clean C54-type TiSi2(001) in comparison with amorphous HfO2 at a surface OH concentration of 6.7 per nm², initial uptake of tetrakis(dimethylamido)hafnium after the inhibitor acetylacetone (enol) (100 Pa; a full layer wherever it stays), at 10 Pa precursor | transition-state theory on optB88-vdW//r2SCAN+rVV10 (no better than guessing on published processes) (remark: r2SCAN+rVV10 missed its lab check on sticking probabilities; first steps on ideal surfaces, not a film's selectivity; one patch of a glass that a learned potential made; the limits are for a further step that takes 1 s or no time; the slab has a lower form; this approach missed its lab check on selectivity; uptake on HfO2 may be too low) | lower limit of log10(uptake rate on TiSi2(001) / uptake rate on HfO2) at 150 °C: -10.0 | lower limit of log10(uptake rate on TiSi2(001) / uptake rate on HfO2) at 250 °C: -8.2 | lower limit of log10(uptake rate on TiSi2(001) / uptake rate on HfO2) at 350 °C: -7.0 | upper estimate of the log10 relative uptake rate, TiSi2 (001) versus HfO2, at 150 °C: -3.9 | upper estimate of the log10 relative uptake rate, TiSi2 (001) versus HfO2, at 250 °C: -0.6 | upper estimate of the log10 relative uptake rate, TiSi2 (001) versus HfO2, at 350 °C: 0.2